Computed values

Formula & Symmetry & Method & Result \\
\hline
BiAg$_{2}$Sr$_{2}$Sb & P$\bar{6}$m2 & r²SCAN+rVV10 & number of electrons in occupied 4d states per Ag atom 9.9; centroid of the occupied Ag 4d PDOS (E$_{F}$ = 0) -5.51 eV; number of electrons in occupied 6s states per Bi atom 1.8; centroid of the occupied Bi 6s PDOS (E$_{F}$ = 0) -11.48 eV; number of electrons in occupied 6p states per Bi atom 4.6; centroid of the occupied Bi 6p PDOS (E$_{F}$ = 0) -2.62 eV \\
Na3P4 & R-3c & r²SCAN with spin–orbit coupling & r²SCAN energy gap with spin-orbit interaction 1.65 eV \\